First-principles data

With r2SCAN, we obtain for Cu3Ir4O12 (Im-3) (remark: the magnetic order is undecided) a magnetic moment of 0.3 μB per atom. Calculations on tetragonal Y4AgHg3 (I4/mmm, no. 139) with PBEsol yield a magnetic moment of 0.0 μB per atom. Calculations on Mg4In2N (I41/amd) with r2SCAN+rVV10 yield a magnetic moment of 0.0 μB per atom. Calculations on triclinic FeCo4Ni7 (P-1, no. 2) with r2SCAN yield a magnetic moment of 1.3 μB per atom. Calculations on rhombohedral Bi2SnSe4 (R-3m, no. 166) with rev-vdW-DF2 yield a magnetic moment of 0.0 μB per atom. Calculations on orthorhombic Zr2Zn2Al (Cmmm, no. 65) with r2SCAN yield a magnetic moment of 0.0 μB per atom. Calculations on monoclinic PdSnSe3 (C2/m, no. 12) with r2SCAN+rVV10 yield a magnetic moment of 0.0 μB per atom. With r2SCAN, we obtain for monoclinic ScP3O9 (Cc, no. 9) a magnetic moment of 0.0 μB per atom. With r2SCAN+U, we obtain for monoclinic CrP2O7 (P2_1/c, no. 14) a magnetic moment of 0.2 μB per atom. With r2SCAN, we obtain for CuHg2Se3 (Cc) a magnetic moment of 0.0 μB per atom. Calculations on Mn8Rh (I4/mmm) with r2SCAN yield a magnetic moment of 0.0 μB per atom. Calculations on orthorhombic Zr2TiN2 (Immm, no. 71) with r2SCAN yield a magnetic moment of 0.0 μB per atom.